First-principles data

Al2AsSb in P-4m2, Mn replacing Al (MnAl), an ordered alloy | HSE06 | distance from the Mn atom to its nearest neighbour, As (charge 0) 2.53 Å | displacement of the Mn atom from the lattice site (charge 0) 0.15 Å | distance from the Mn atom to its nearest neighbour, As (charge -1) 2.55 Å | displacement of the Mn atom from the lattice site (charge -1) 0.11 Å